Calculated properties

| Crystal | Space group | Method | Result |
|---|---|---|---|
| Cs2HgPu3O12 | P-1 | r2SCAN+U | VBM offset between the two spin channels 0.13 eV; energy of the other spin channel's band edge above the conduction band minimum 0.27 eV |
| RhIr₄Al₅ | P4/mmm | DFT (r2SCAN) | mean imaginary part of the interband dielectric function from 800 to 2500 nm 24 |
| TbAu₂Si₂ | I4/mmm | DFT (r2SCAN) | average QTAIM charge of Tb 1.68 e; average QTAIM charge of Au -0.94 e; average QTAIM charge of Si 0.10 e |
| LaNiRhGa2 | P4/nmm | DFT (r2SCAN) | real part of the relative permittivity at 633 nm -4.6; imaginary permittivity ε″ at 633 nm 19 |
| YRh₂In₅ | Immm | DFT (r2SCAN) | number of 5p electrons per indium atom in filled states 2.1; normalized first moment of the occupied In 5p projected density of states about EF -3.50 eV |
| CoGaTeO₆ | C2/c | r2SCAN+U shifted to the HSE06 gap | n(0) 2.24; electronic dielectric constant 5.02; refractive index n (λ = 589 nm) 2.52; long-wavelength Δn 0.046; double refraction for 589 nm light 0.129; photon energy at which the direct absorption coefficient reaches 1 μm⁻¹ 2.40 eV |
| C₁₃H₉BF₂N₂S | Cc | r2SCAN+rVV10 shifted to the HSE06 gap | principal refractive index at 589 nm (axis inclined 28° to c) 1.67; principal refractive index at 589 nm (48° from a) 2.77; refractive index along the b axis at 589 nm 2.84 |
| BiHfTaO₆ | P3̄1c | DFT (r2SCAN) | band gap pressure coefficient -26.3 meV/GPa; computed change in band gap per unit volumetric strain 3.65 eV; bulk modulus of elasticity 139 GPa |